Simulation summary

DFT (LDA) predicts that Mg6Zn2Te7Se (Imm2) has a hole mass (harmonic mean over directions) of 0.289 m_e.
PBE+D3(BJ) gives Ga3AlN4 (No. 6) (-1.5% biaxial strain parallel to (001)) a hole mass (harmonic mean over directions) of 0.536 m_e.